At the DFT-r2SCAN level, orthorhombic PbCd$_2$O$_4$ (No. 55) shows an isotopically pure average lattice thermal conductivity at 300 K (r2SCAN, BTE) of 4.89 W/(m·K) and a relative weight of four-phonon processes in the scattering of heat-conducting phonons at 300 K (r2SCAN Boltzmann transport) of 6 %. According to DFT-r2SCAN, InNbO4 (P2/c) has an isotopically pure average lattice thermal conductivity at 300 K (r2SCAN, BTE) of 9.78 W/(m·K) and a relative weight of four-phonon processes in the scattering of heat-conducting phonons at 300 K (r2SCAN Boltzmann transport) of 4 %. At the DFT-r2SCAN level, tetragonal RaUV$_2$N$_6$ (No. 123) (temperature: 300) shows an isotopically pure average lattice thermal conductivity at 300 K (r2SCAN, BTE) of 5.34 W/(m·K), a mean fractional phonon linewidth ⟨Γ/ω⟩ at T = 300 K from r²SCAN of 3.0 %, an off-diagonal share of the lattice thermal conductivity at 300 K from r2SCAN Boltzmann transport of 6 %, a relative weight of four-phonon processes in the scattering of heat-conducting phonons at 300 K (r2SCAN Boltzmann transport) of 9 % and a Λ at κ$_{cum}$/κ$_L$ = 0.5 (r2SCAN phonon BTE, 300 K) of 13.2 nm. According to DFT-r2SCAN, Sc6WO12 (R-3) has an isotopically pure average lattice thermal conductivity at 300 K (r2SCAN, BTE) of 6.00 W/(m·K) and a relative weight of four-phonon processes in the scattering of heat-conducting phonons at 300 K (r2SCAN Boltzmann transport) of 7 %. According to DFT-r2SCAN, orthorhombic NaAg$_3$O$_2$ (No. 72) has an isotopically pure average lattice thermal conductivity at 300 K (r2SCAN, BTE) of 2.20 W/(m·K) and a relative weight of four-phonon processes in the scattering of heat-conducting phonons at 300 K (r2SCAN Boltzmann transport) of 27 %. According to DFT-r2SCAN, monoclinic Rb$_2$Li$_2$HfSe$_4$ (No. 12) has an isotopically pure average lattice thermal conductivity at 300 K (r2SCAN, BTE) of 1.62 W/(m·K) and a relative weight of four-phonon processes in the scattering of heat-conducting phonons at 300 K (r2SCAN Boltzmann transport) of 9 %. According to DFT-r2SCAN, Hg2GeS4 (Pmn21) has an isotopically pure average lattice thermal conductivity at 300 K (r2SCAN, BTE) of 0.58 W/(m·K) and a relative weight of four-phonon processes in the scattering of heat-conducting phonons at 300 K (r2SCAN Boltzmann transport) of 25 %. According to DFT-r2SCAN, rhombohedral Li$_7$TaO$_6$ (No. 146) has an isotopically pure average lattice thermal conductivity at 300 K (r2SCAN, BTE) of 3.70 W/(m·K) and a relative weight of four-phonon processes in the scattering of heat-conducting phonons at 300 K (r2SCAN Boltzmann transport) of 11 %.